We ran optB86b-vdW on monoclinic germanium arsenide [C2/m] and found that its ΔH_f is 0.0 eV atom⁻¹.
We ran PBEsol on the (100) surface of L12 YPd3 [Pm-3m] and found that its surface formation energy is 1.8 J/m^2.